Zr2AgAl (space group P4/mmm), neutral Al interstitial, 32-atom cell, from the pure elements by r2SCAN meta-GGA -> E_form 1.66 eV